First-principles data

Within r2SCAN+rVV10, a shorted capacitor of wurtzite GaN (0001) between SrO-ended SrVO3(001) electrodes (8 cation planes thick, cubic perovskite SrVO3 strained to fit the film, abrupt single-domain model, at the interface that the polarization points away from) (remark: not checked against measurements; an electrode reconstructed) is found to have an areal density of N(film)–Sr(electrode) contacts of 16.0 per nm², a d_min(N_film–Sr_electrode) of 2.54 angstrom, a ⟨d⟩ of N(film)–Sr(electrode) contacts of 2.67 angstrom, an areal density of Ga(film)–Sr(electrode) contacts of 18.3 per nm², a d_min(Ga_film–Sr_electrode) of 2.95 angstrom and a ⟨d⟩ of Ga(film)–Sr(electrode) contacts of 3.32 angstrom.